Computed values

* Ag segregant at the Al-terminated Rh(111)/α-Al2O3(0001) coincidence interface, most favorable segregation site, 1 solute per 0.75 nm², supercell with 3:1 surface cells, rotation angle 30°, in-plane strains in Al2O3 of -2.2% and -2.2%: r2SCAN (remark: an idealized interface, with no sites tried inside the Al2O3; the host has moments that may be an artifact) nearest O neighbour distance from the Ag solute 2.44 angstrom, nearest Al neighbour distance from the Ag solute 2.55 angstrom, nearest Rh neighbour distance from the Ag solute 2.67 angstrom, Voronoi volume V_V of solute Ag 14.4 Å3